First-principles data

When Au2Ge4Mg3 (space group No. 12) is calculated with HSE06, the volume is 19.3 Å³ per atom.
When Al_{B} in BClCuH4O4 (space group No. 85) (on 1 of 4 sublattice sites) is calculated with HSE06 (remark: doubtful), the theoretical widest gap near the Fermi level is 3.670 eV.